We ran r²SCAN on KTaF6 in R-3m and found that its direction-averaged optical dielectric constant is 2.089, its direction-averaged n(0) is 1.445 and its birefringence n∥ − n⊥ relative to the optic axis is 0.016. When Hg2Be2STe3 in Pmm2 (-3% biaxial strain in the (001) plane, other dimensions held) is calculated with r²SCAN (remark: without LO-TO splitting), the highest phonon wavenumber at q = 0 (without LO–TO splitting) is 520 cm⁻¹. When cubic TiS2 is calculated with CHGNet 0.3.0 (machine-learned potential) (remark: without LO-TO splitting), the highest phonon wavenumber at q = 0 (without LO–TO splitting) is 333 cm⁻¹. When HgMg2SSe2 in P3m1 is calculated with HISS+SOC, the theoretical minimum vertical band gap is 1.816 eV and the hole effective mass mh* harmonically averaged over directions is 0.323 m0.